Computed values

compound  symmetry  case  method  remark  result
titanium nitride  Fm-3m, #225  substrate-free layer, 0.64 nm thick, parallel to the (100) plane, 3 atomic layers, with 5.6 O atoms/nm² adsorbed in an ordered layer on the top face, 300 K, current along [011]  r²SCAN  not checked against measurements; partly reconstructed from the ideal cut  ballistic conductance per unit width G/W 6.39 G₀/nm; ballistic conductance per unit cross-sectional area 0.780 ×10¹⁵ S/m²; conductance per unit cross section relative to bulk in the ballistic limit 0.620; conductivity relative to bulk at the same constant relaxation time 0.502; ballistic conductance relative to the clean film along the same crystal direction 0.662
indium-doped wurtzite AlN (33.3% of cation sites)  -  (0001) film at -3% biaxial strain, one quasi-random Al32In16N48 cell  r²SCAN  the same calculation in HSE06 missed its lab check  calculated E_gap (counting any defect levels) 2.46 eV
α-alumina  R-3c, #167  Hf on the Al site (HfAl), neutral, 1 unpaired electron, 1e20 defects/cm³, averaged over directions  PBEsol (partly with r²SCAN force constants) + T-matrix and Boltzmann transport  the same calculation in r2SCAN missed its lab check; leaves out scattering by the defect's spin or reorientation; may not be converged in the phonon mesh; the force constants are rough; sensitive to a small gap between the defect's levels  κph at 300 K for a 20 nm phonon-boundary scattering length 10.6 W/mK; κph at 300 K for a 100 nm phonon-boundary scattering length 15.8 W/mK; κph at 300 K for a 1000 nm phonon-boundary scattering length 21.3 W/mK
Ti(CH3)_ad → Ti(CH2)_ad + H_ad on Al-terminated γ-TiAl (110)  -  -  optB88-vdW//rev-vdW-DF2  this method puts whole depositions too far uphill  ΔEr (each adsorbed species calculated separately) -0.25 eV
loss of one H atom from adsorbed CH3CH2CH3 to the surface, forming CH3CH2CH2* and H*, on Si-terminated NbSi2(10-12)  -  -  rev-vdW-DF2  -  C-H bond length in the transition state (breaking bond) 1.64 Å; magnitude of the imaginary frequency at the transition state in the rigid-slab approximation 771 cm-1; q_Bader(ads) at the TS -0.49 e; ΔE_ZPE‡ for the forward reaction -0.15 eV
clean molybdenum (110) surface  -  reaction [C5H7O2]* + Mo(NMe2)4 → NMe2* + [C5H7O2]Mo(NMe2)3* (Mo(NMe2)4 = tetrakis(dimethylamido)molybdenum) at a full inhibitor layer of acetylacetone (enol) (bound by Hacac → C5H7O2* + ½ H2; 3.3 per nm²), 1.54 nm² cell, gas at 10 Pa  transition-state theory on optB88-vdW//r²SCAN+rVV10  not checked against measurements; from a constrained structure, not a true saddle; with estimated vibrations  log k (base 10, k in s⁻¹) for the surface reaction from the adsorbed state at 250 °C -34.9
non-crystalline In–Ga–Zn oxide with [In]:[Ga]:[Zn] = 2:1:3  -  O atom (bonded to 1 In, 1 Ga and 1 Zn at 1.84 to 2.14 Å), defect-free, quenched sample 1  LAK on r²SCAN geometries  such values missed their lab check; a learned potential made the glass  ¹⁷O C_Q 4.34 MHz
wurtzite gallium nitride  P63mc, #186  H at an interstitial site next to a vacant Ga site (H(i)–Va(Ga)), charge 0, spin 1, about Cs symmetry, nucleus: Ga with 4 N at 1.88 to 1.99 Å, 3.29 Å from the atom with the most spin, mean of 2 alike  HSE  -  ⁶⁹Ga nuclear quadrupole coupling eQV_zz/h -22.2 MHz; EFG asymmetry parameter η 0.17; spin density integrated over the atom's Voronoi cell -0.002 electrons; s-projected spin magnetization within the atom's PAW sphere -0.001 electrons; integrated p spin density inside the atomic PAW sphere -0.001 electrons; integrated d spin density inside the atomic PAW sphere 0.001 electrons
tantalum disilicide  P6422, #181  (11-21) facet, outer planes as cut: Si/TaSi/TaSi2/TaSi at depths of 0.0/0.1/0.4/0.8 Å  r²SCAN+rVV10//rev-vdW-DF2  not checked against measurements  surface energy per unit area 2.35 J/m^2
Mo(NMe2)4 adsorbed on Ru(0001), with a quarter layer of O in hcp hollows (2×2)  -  coverage 0.99 per nm², intact  r²SCAN+rVV10  partly dissociated, with a bond stretched by over 18%  closest bonding distance of adsorbate Mo to surface Ru 2.48 Å; closest bonding distance of adsorbate N to surface Ru 2.24 Å; closest bonding distance of adsorbate Mo to surface O 2.15 Å; largest change in molybdenum-nitrogen bond length on adsorption 0.405 Å; largest change in carbon-nitrogen bond length on adsorption 0.023 Å; largest change in carbon-hydrogen bond length on adsorption -0.016 Å
quartz (silica)  P3221, #154  Ge on the Si site next to F on the O site (GeSi–FO), charge +1, atom: F with 1 Si at 1.70 Å and 1 Ge at 1.95 Å, part of the defect  PBEsol ΔSCF on r²SCAN geometries  such values missed their lab check, which had only other elements  F 1s BE shift referenced to the fluorine-on-oxygen defect with charge +1 -0.78 eV
Si  Fd-3m  in tension along [221], other stresses relaxed  r²SCAN  -  stored elastic energy at 1% elongation 1.2 meV/atom; stored elastic energy at 2.5% elongation 7.0 meV/atom; stored elastic energy at 5% elongation 27.2 meV/atom; stored elastic energy at 7.5% elongation 58.9 meV/atom; stored elastic energy at 10% elongation 100.5 meV/atom; stored elastic energy at 12.5% elongation 150.2 meV/atom
MgAl2O4 spinel  Fd-3m  Cu on Mg's site  DD-RSH-CAM  a further charge may be stable; this method missed its lab check  lowest stable charge state q -1 e
otherwise H-saturated Ge(110) surface  -  band of the wag of PH2 bonded to Ge (one mode per cell) at the reacting site after the step PH3(g) → PH2* + H* (at two bonded surface atoms (bare Ge and bare Ge)), 1.4 nm² cell  GGA-PBEsol  not checked against measurements; the product may have lower forms  surface-normal component of the infrared intensity per cell 2.3 km/mol
adsorbed CH3CH2CH2 on Al/Co-terminated CoAl(110)  -  -  r²SCAN+rVV10//rev-vdW-DF2  the same calculation in rev-vdW-DF2 missed its lab check; the slab's lower magnetic state isn't used  reaction energy of formation from gaseous CH4 and gaseous H2 1.53 eV
hydroxylated m-HfO2(-111) (2.3 terminal OH nm⁻², 2.3 bridging OH nm⁻²)  -  reaction O-H* + Ru(EtCp)2 → O-Ru(EtCp)* + EtCpH (first ligand exchange), 1.31 nm² cell  r²SCAN+rVV10  the reference surface relaxed to a lower form  TS distance between the H and C atoms that become bonded 1.11 Å; TS distance between the Ru and O atoms that become bonded 2.98 Å; TS bond length of the O–H bond that is cleaved 2.01 Å; TS bond length r(Ru–C), shortest of 5 bonds broken in the reaction 2.17 Å; length of the longest of 5 scissile Ru–C bonds in the TS geometry 2.47 Å; νi(TS), lower bound 37 cm-1